Simulation summary

## AsTe2 in #62
r2SCAN+rVV10 results
resistivity times mean free path along worst axis: 591 ×10⁻¹⁶ Ω m²

## ScMnRuSi2 in I-4m2
r2SCAN meta-GGA results
resistivity times mean free path along worst axis: 19.8 ×10⁻¹⁶ Ω m²
spin polarisation of current: 39 %

## Mg2Pd3In3 in #193
r2SCAN meta-GGA results
resistivity times mean free path along worst axis: 22.6 ×10⁻¹⁶ Ω m²

## SbTeSe3 in #11
r2SCAN+rVV10 results
resistivity times mean free path along worst axis: 113 ×10⁻¹⁶ Ω m²

## AgAl2 in P3m1
r2SCAN meta-GGA results
resistivity times mean free path along worst axis: 15.5 ×10⁻¹⁶ Ω m²

## Ti2RuAl in #123
r2SCAN meta-GGA results
resistivity times mean free path along worst axis: 32.4 ×10⁻¹⁶ Ω m²

## Sc2MoNi9 in #123
r2SCAN meta-GGA results
resistivity times mean free path along worst axis: 210 ×10⁻¹⁶ Ω m²

## CaIr4Zn8 in #139
r2SCAN meta-GGA results
resistivity times mean free path along worst axis: 17.0 ×10⁻¹⁶ Ω m²

## Ca3Pt7Al2 in #166
r2SCAN meta-GGA results
resistivity times mean free path along worst axis: 27.6 ×10⁻¹⁶ Ω m²

## CaScMg4 in #12
r2SCAN meta-GGA results
resistivity times mean free path along worst axis: 18.5 ×10⁻¹⁶ Ω m²

## Mg14MnZn in #187
r2SCAN meta-GGA results
resistivity times mean free path along worst axis: 16.6 ×10⁻¹⁶ Ω m²
spin polarisation of current: 20 %

## Fe2NiIr6 in #136
r2SCAN meta-GGA results
resistivity times mean free path along worst axis: 13.8 ×10⁻¹⁶ Ω m²